According to ωB97M-V/C-PCM//B3LYP-D4, the aqueous cleavage of the Hf-O bond of Hf(OH)F2-OHf(OH)3 (a cluster model of HfO2) by water (3 further explicit waters, in pure water, hydrolysis) (remark: this method missed its lab check; includes the metal's uptake of water; the metal may hold too few waters; forms with a further bridge, which can be much lower, were left out) has a Gibbs free energy of association of the separated reactants into the reactant complex at 25 °C of -185.8 kJ/mol, a Gibbs free energy of activation for Hf–O bond cleavage at 25 °C relative to the separated reactants of -112.7 kJ/mol and a relative free energy of the product complex (PC) at 25 °C, with the sum of the isolated reactants set to zero of -137.9 kJ/mol.
According to optB86b-vdW on r2SCAN geometries, vacancy-mediated Ni diffusion in V2AlC (space group P63/mmc, No. 194) (substitutional on the Al site, paired with V_Al) (remark: not checked against measurements) has a solute–vacancy binding enthalpy at 0 K (positive when the pair is bound) of -0.11 eV.
According to ωB97X-D3(BJ), the transition state of the gas-phase protolysis CrO2Cl2 + HN(CH3)2 → CrO2(N(CH3)2)Cl + HCl (singlet reaction channel) has a modulus of the imaginary frequency ω‡ of 482 cm^-1 and a Hirshfeld group charge Q of the atoms originating from the first reactant of -0.28 e.
According to r2SCAN+rVV10, the band of the bend of CH bonded to two C and Ir (the 5th highest in wavenumber of 5 such; 3 modes per cell) at the reacting site after the step RuCp2 → Ru(C5H5)* + C5H5* on Ir(111) (clean) (slab model with a cell area of 1.0 nm²) (remark: such values missed their lab check in r2SCAN+rVV10; the product may have lower forms) has an intensity-weighted average harmonic wavenumber of 832 cm^-1 and a harmonic wavenumber ν̃ of the deuterated analogue (D instead of H) of 598 cm^-1.
At the r2SCAN+rVV10 level, the reaction SbH2* → SbH* + H* (decomposition of an adsorbed fragment; the group's H moves to a surface Si atom that is three or more bonds from its site, and its Sb atom bonds to a surface Si atom that is bonded to its site) at the two atoms of one dimer (Si-SbH2 and Si-H) on otherwise clean Si(001)-2×1 (2.36 nm² cell) (remark: a bare dimer is flat rather than buckled in some state; its electronic state is in doubt) shows a ΔZPE(E_a) from an intermediate state of -0.02 eV.
At the HSE06 ΔSCF on r2SCAN+rVV10 geometries level, a surface Ge atom (bonded to 3 Ge, and to C of the adsorbate; 0.5 Å below the adsorbate-free surface's top heavy atom) beside intact adsorbed Pt(MeCp)Me3 on p(2×2) asymmetric-dimer reconstruction of clean Ge(100) (areal coverage of 0.78 per square nanometer) (remark: its lab check passed, but had no case like this; partly dissociated, with a bond stretched by over 18%; a 3p hole stands in for the 3d one; at best metastable, as a reacted form is lower) shows a Ge 3d5/2 BE (vs. E_vac of the adsorbate-free surface, one-point calibration to experiment) of 33.94 eV and a ΔBE(Ge 3d5/2) vs. the substrate peak of 0.12 eV.
According to r2SCAN on HSE06 geometries, Mn on Ga's site next to interstitial N in wurtzite GaN (space group P63mc) (charge 0, spin 5/2, about C1 symmetry) (remark: a state with opposed spins is lower; not HSE06's ground state) has an integrated spin density summed over all Ga sites of 0.16 electrons, an integrated spin density summed over all Mn sites of 3.76 electrons and an integrated spin density summed over all N sites of 1.08 electrons.
At the PBEsol on r2SCAN+rVV10 geometries level, a short-circuited Pt(111)/wurtzite Al0.67Sc0.33N(0001)/Pt(111) capacitor (8 cation planes thick, ordered alloy with zigzag chains of the rarer cation, fcc Pt strained to fit the film, single domain, with 1/3 O added for each outermost cation at its top interface, polarized away from the top interface) (remark: the same calculation in HSE06 missed its lab check; an interface reacted) shows an n-type SBH (polarization away from the interface) of 1.26 eV, an electron SBH at the interface on the head side of the polarization vector of 1.90 eV, a hole barrier Φ_h at the interface with negative bound polarization charge of 1.67 eV and an E_F − E_V at the interface that the polarisation points towards of 1.03 eV.